Computed values

r²SCAN predicts that Mo3Si5Ge [C2] has an avg. NN distance at the Mo site (10 neighbors) of 2.633 Å.